Simulation summary

When CuMnCrO4 in #74 is calculated with r2SCAN+U, the normalized volume derivative of the magnetic moment, (V/M)(dM/dV) is 0.70 and the bulk modulus under hydrostatic loading is 177 GPa.

We ran r2SCAN meta-GGA on HfVFe4 in F-43m and found that its normalized volume derivative of the magnetic moment, (V/M)(dM/dV) is 1.13 and its bulk modulus under hydrostatic loading is 148 GPa.

We ran r2SCAN meta-GGA on Ti5Al2Sn in #139 and found that its normalized volume derivative of the magnetic moment, (V/M)(dM/dV) is 9.70 and its bulk modulus under hydrostatic loading is 115 GPa.

When Mn3Ge5 in #118 is calculated with r2SCAN meta-GGA, the normalized volume derivative of the magnetic moment, (V/M)(dM/dV) is 1.84 and the bulk modulus under hydrostatic loading is 69.3 GPa.